r2SCAN meta-GGA run on Rb3Na(SeO3)2 (P-3m1) finished: minimum Se–O interatomic distance = 1.70 Å, minimum Na–O interatomic distance = 2.47 Å, minimum Rb–O interatomic distance = 2.90 Å
r2SCAN meta-GGA run on monoclinic Ag₂Ga₆Mg (#14) finished: minimum Ag–Ga interatomic distance = 2.65 Å, closest Ga–Ga contact distance = 2.66 Å, minimum Mg–Ga interatomic distance = 2.92 Å
r2SCAN meta-GGA run on Sr2RuN3 (C2/c) finished: minimum Ru–N interatomic distance = 1.84 Å, minimum Sr–N interatomic distance = 2.58 Å
r2SCAN meta-GGA run on tetragonal AlLa₆Y (#123) finished: minimum La–Al interatomic distance = 3.55 Å, closest La–La contact distance = 3.55 Å, minimum La–Y interatomic distance = 3.58 Å